First-principles data

Q: What does PBEsol+D3 give for a fluorine dopant on an oxygen site (F_O) in tetragonal cadmium(II) oxide [P42/mnm, No. 136] (1 in 16)?
A: The computed energy gap between occupied and unoccupied states is 0.000 eV.

Q: What does LDA give for a neutral Cr-on-W antisite in WCrS2Se2 [P3m1] (24-atom cell)?
A: The computed energy gap between occupied and unoccupied states is 0.059 eV.